| Formula | Space group | Theory | Remark | Energy of mixing ΔE_mix (reference states: PoSe2 and PoS2, both in space group C2/m) [meV atom⁻¹] |
|---|---|---|---|---|
| Po3SeS5 | P1 | optB86b-vdW | doubtful: it includes the strain energy of another functional's geometry | 4.722 |